Simulation summary

amorphous SiO2 with 4.1 OH per nm², reaction O-H* + MoO2Cl2 → O-MoO2Cl* + HCl at a full inhibitor layer of (3-aminopropyl)triethoxysilane (bound by APTES + H* → SiC7H18NO2* + C2H6O; 1.4 per nm²), 1.45 nm² cell, gas at 10 Pa; transition-state theory on ωB97M-V//r²SCAN+rVV10 (remark: not checked against measurements; an unconfirmed saddle; one patch of a glass that a learned potential made; the separated products may be too high; the slab has a lower form; with estimated vibrations); log10 of the net rate per site in s⁻¹ at 250 °C, for this reaction in the absence of competing ones -1.9; log10 of the net rate per site in s⁻¹ at 400 °C, for this reaction in the absence of competing ones -1.8; log10 of the net rate per site in s⁻¹ at 550 °C, for this reaction in the absence of competing ones -1.7